Simulation summary

Q: What does EAM (force field) give for MoPt2Ag in P4/mmm?
A: The softest optical mode frequency at q = 0 (negative if unstable) is 63.25 cm-1.